DFT results

[PBEsol] MgPb3S2Se2 in R3m: unit cell dimension a = 4.116 Å, lattice constant c = 40.88 Å, mass per unit volume = 7.209 g/cm3, avg. NN distance r_NN = 2.878 Å, shortest interatomic distance = 2.703 Å
[r²SCAN+D3(BJ)] hafnium tin platinum selenide HfSnPtSe6 in R3, two-dimensional structure, 3-layer: avg. NN distance r_NN = 2.567 Å, vertical distance between the top and bottom atoms = 15.39 Å, average interlayer distance d = 6.176 Å
[GFN1-xTB (tight binding)] Ge6Si5C in Pm, P substitutional on Si (PSi) (site 2 of 5), 1/10 substitution: electronic density of states near the Fermi level (within about 0.4 eV) = 0.170 states/eV per atom
[r2SCAN] AuAsTe in C2/m, (100) surface, 5.7 Å film: calculated minimum direct band gap = 1.274 eV
[r2SCAN] La3RhSe2 in I4/mmm, (100) surface, 8.5 Å film: surface formation energy = 0.93 J m-2
[r2SCAN] MnRuCoGa intermetallic in F-43m, (110) surface plane, 8.2 Å thick film: electronic density of states near the Fermi level (within about 0.2 eV) = 0.772 states/eV per atom, spin polarization near E_F = 17.72 %, largest local spin magnetic moment μ_spin = 3.734 μB
[HSEsol] tantalum niobium nitride Ta4Nb3N7 in P-6m2, C substitutional on N (CN) (site 4 of 4), dopant: C, 3.57% (remark: doubtful): net spin magnetization integrated over the cell = 0.000 μB, largest local spin magnetic moment μ_spin = 0.000 μB
[DD-RSH-CAM] delafossite YCuO2 in R-3m: calculated largest energy gap near the Fermi level = 4.969 eV, calculated electronic gap between occupied and empty levels = 4.969 eV; vs experiment: YCuO2 (phase not stated): optical gap = 3.5 eV
[r²SCAN+D3(BJ)] barium indium rhenium oxide Ba2InReO6 in Fm-3m: electronic density of states near the Fermi level (within about 0.4 eV) = 0.327 states/eV per atom, spin polarization near E_F = 99.99 %, largest local spin magnetic moment μ_spin = 1.118 μB
[PBEsol] Y2Nb2C3 in C2/m: cell volume per atom = 15.3 Å³ per atom
[LDA] TiCo2NiSi2 in Pmn21, (100) surface, 7.2 Å film: electronic density of states near the Fermi level (within about 0.2 eV) = 0.777 states/eV per atom
[r2SCAN] MgZn2 intermetallic in C2/c, (001) surface plane, 7.2 Å thick film: surface formation energy = 0.53 J m-2